Computed values

Q: What does r2SCAN+rVV10 give for the (31-1) surface of Hf3Zr3O10Se2 (Pc)?
A: The surface energy per unit area is 1.31 J/m2.

Task: estimate the r²SCAN result for the (311) surface plane of cubic ScTiFe<sub>4</sub> (No. 216).
Answer: surface energy per unit area 2.33 J/m2

Q: What does r²SCAN give for the (110) surface plane of red zinc diphosphide?
A: The surface energy per unit area is 0.84 J/m2.

Q: What does r²SCAN give for the (201) surface plane of tetragonal LaIr<sub>2</sub>Ge<sub>2</sub> (No. 129)?
A: The surface energy per unit area is 1.43 J/m2.

Q: What does r2SCAN+rVV10 give for the (42-3) surface plane of monoclinic Mg<sub>3</sub>In<sub>4</sub>Se<sub>9</sub> (No. 5)?
A: The surface energy per unit area is 0.63 J/m2.

Q: What does r²SCAN give for the (011) surface plane of orthorhombic WMoCo<sub>2</sub>B<sub>2</sub> (No. 31) (no spin)?
A: The surface energy per unit area is 3.89 J/m2.

Q: What does r²SCAN give for the (210) surface plane of orthorhombic BeGa<sub>2</sub>SiN<sub>4</sub> (No. 33)?
A: The surface energy per unit area is 1.88 J/m2.

Q: What does r2SCAN+rVV10 give for the (001) surface of GeSi3 (Pmma)?
A: The surface energy per unit area is 1.30 J/m2.

Task: estimate the r²SCAN result for the (001) surface plane of monoclinic TaReO<sub>6</sub> (No. 4).
Answer: surface energy per unit area 0.32 J/m2

Task: estimate the r²SCAN result for the (100) surface plane of tetragonal Sr<sub>2</sub>HfO<sub>4</sub> (No. 138).
Answer: surface energy per unit area 1.13 J/m2

Q: What does r²SCAN give for the (11-23) surface plane of rhombohedral W<sub>4</sub>C<sub>3</sub>O<sub>2</sub> (No. 166)?
A: The surface energy per unit area is 3.57 J/m2.

Task: estimate the r²SCAN result for the (0001) surface plane of rhombohedral Zr<sub>9</sub>Ta<sub>7</sub>N<sub>24</sub> (No. 146).
Answer: surface energy per unit area 1.35 J/m2

Q: What does r2SCAN+D4 give for the (001) surface plane of triclinic Ag<sub>8</sub>C<sub>31</sub>N<sub>24</sub>S (No. 1)?
A: The surface energy per unit area is 0.15 J/m2.

Q: What does r²SCAN give for the (010) surface plane of orthorhombic LiBe<sub>2</sub>BO<sub>4</sub> (No. 62)?
A: The surface energy per unit area is 0.96 J/m2.

Q: What does r²SCAN give for the (30-32) surface of TiTcGe (P-62m)?
A: The surface energy per unit area is 2.27 J/m2.

Task: estimate the r²SCAN result for the (12-2) surface of Ag9Cu3V4O16 (P1).
Answer: surface energy per unit area 0.48 J/m2

Q: What does r2SCAN+rVV10 give for the (10-17) surface of Sn2PBr (R-3m) (remark: perhaps lowered by a distortion)?
A: The surface energy per unit area is 0.29 J/m2.

Q: What does r2SCAN+rVV10 give for the (11-1) surface plane of monoclinic AgAuSc<sub>2</sub>O<sub>4</sub> (No. 10)?
A: The surface energy per unit area is 1.02 J/m2.

Task: estimate the r²SCAN result for the (30-1) surface plane of monoclinic Al<sub>17</sub>P<sub>18</sub>H<sub>3</sub> (No. 8).
Answer: surface energy per unit area 0.86 J/m2

Q: What does r²SCAN give for the (0001) surface plane of hexagonal Ta<sub>3</sub>InC<sub>2</sub>S<sub>2</sub> (No. 194) (remark: perhaps lowered by a distortion)?
A: The surface energy per unit area is 0.33 J/m2.

Q: What does LDA give for the (100) surface plane of monoclinic TaW<sub>2</sub>Co<sub>2</sub>NiB<sub>3</sub> (No. 14) (no spin)?
A: The surface energy per unit area is 3.63 J/m2.

Task: estimate the RPBE result for the (010) surface plane of ε-Ag<sub>3</sub>Sn.
Answer: surface energy per unit area 0.51 J/m2

Q: What does r²SCAN give for the (211) surface of brownmillerite Sr2In2O5 (Ima2)?
A: The surface energy per unit area is 1.21 J/m2.

Task: estimate the r²SCAN result for the (201) surface of HfZr3O6 (Cmm2).
Answer: surface energy per unit area 1.62 J/m2

Q: What does r²SCAN give for the (151) surface of Sc2W5B7 (Cmcm)?
A: The surface energy per unit area is 2.90 J/m2.

Q: What does r²SCAN give for the (112) surface of WPt3 (I4/mmm)?
A: The surface energy per unit area is 2.05 J/m2.

Q: What does r²SCAN give for the (101) surface of ReOsSi2P (Pbcn)?
A: The surface energy per unit area is 2.40 J/m2.

Q: What does r²SCAN give for the (1-10) surface plane of triclinic Bi<sub>8</sub>In<sub>3</sub>IrTa<sub>3</sub>SbO<sub>28</sub> (No. 1) (remark: may be polar)?
A: The surface energy per unit area is 0.93 J/m2.

Task: estimate the r²SCAN result for the (101) surface plane of monoclinic ordered Ta<sub>0.5</sub>Nb<sub>0.5</sub>O<sub>2</sub> (No. 4).
Answer: surface energy per unit area 1.20 J/m2

Q: What does r2SCAN+rVV10 give for the (001) surface plane of tetragonal MgGeSb<sub>2</sub> (No. 122) (remark: may be polar)?
A: The surface energy per unit area is 0.68 J/m2.

Task: estimate the r²SCAN result for the (001) surface of ZrW2N4 (Pbcn).
Answer: surface energy per unit area 2.71 J/m2

Task: estimate the r²SCAN result for the (10-11) surface plane of hexagonal AlCrO<sub>3</sub> (No. 194).
Answer: surface energy per unit area 2.17 J/m2